We ran r²SCAN on ZrMoMn (Imma) and found that its bulk modulus is 149 GPa.